Simulation summary

| crystal | case | method | remark | C_Q(¹⁷O) [MHz] | EFG tensor asymmetry |
|---|---|---|---|---|---|
| amorphous InGaZnO4 quenched at 270 K/ps | O atom (bonded to 1 Ga and 2 Zn; 3.03 Å from the defect) at an O vacancy (charge 0; the missing O was bonded to 1 In, 1 Ga and 2 Zn; nearest metals Zn at 1.8 Å, Ga at 1.9 Å, In at 2.0 Å, Zn at 2.5 Å and Zn at 3.7 Å) | DFT (r2SCAN) | such values missed their lab check; a learned potential made the glass | -5.43 | 0.88 |